DFT results

According to RPBE, Co diffusion along the (11$\bar{2}$4)[1$\bar{1}$00] symmetric tilt grain boundary in hcp Ru (remark: the same calculation in r2SCAN missed its lab check) has an E$_m$ of the substitutional Co–Ru vacancy pair along [1$\bar{1}$00] of 1.83 eV, an E$_m$ of the substitutional Co–Ru vacancy pair along [22$\bar{4}$$\bar{3}$] of 1.49 eV, an E$_m$(Co_i) along [1$\bar{1}$00], interstitial or interstitialcy of 2.06 eV and an E$_m$(Co_i) along [22$\bar{4}$$\bar{3}$], interstitial or interstitialcy of 1.83 eV.